2H-WS₂:F (P63/mmc, 6.25% S-site substitution, [F] = 2.3×10²¹ cm⁻³) (bulk layered crystal, periodic array of neutral dopants, at the undoped r2SCAN+rVV10 lattice, site symmetry m, no spin-orbit coupling) was studied in r²SCAN on r²SCAN+rVV10 geometries (remark: not checked against measurements; another form is close in energy, and other methods may prefer it), where its shift on doping of the fourth-lowest level into which the conduction band edge splits (majority spin) equals 0.259 eV and its spectral weight of the fourth-lowest level into which the conduction band edge splits (majority spin) equals 20 %.